{"formula": "trigonal ZnHfN2 (20-21) surface", "sg": "P3m1", "xc": "r²SCAN+rVV10", "surface energy [J/m²]": 2.03}
{"formula": "half-Heusler HoPtSb", "case": "neutral Ho monovacancy", "xc": "r2SCAN meta-GGA", "remark": "4f moments left out", "change of the net moment by a vacancy [μB]": 0.00}
{"formula": "L12 TiCo3 (111) surface", "xc": "r2SCAN meta-GGA", "remark": "on (111), O next to Ti, H to Co", "energy of H2O's fragments side by side in r2SCAN [eV]": -2.14}
{"formula": "hexagonal U2RhGa3", "sg": "P6_3/mmc", "xc": "r2SCAN meta-GGA", "density [g/cm³]": 11.90, "energy above competing phases [meV/atom]": 44, "cohesive energy [eV/atom]": 4.64, "states at Fermi level [per eV per atom]": 0.59}
{"formula": "hexagonal Zr5SiSb3", "sg": "P6_3/mcm", "xc": "r2SCAN meta-GGA", "volume [Å³ per atom]": 21.0}
{"formula": "rhombohedral Ti2PSe2", "sg": "R-3m", "xc": "rev-vdW-DF2", "formation energy [eV per atom]": -1.18}
{"formula": "TaNb3C4", "sg": "Cmmm", "case": "(201) surface", "xc": "DFT (PBEsol)", "surface energy [J/m²]": 1.74}
{"formula": "Bi4Te5S", "sg": "Cm", "xc": "HSE06 hybrid DFT", "calculated band gap [eV]": 0.86}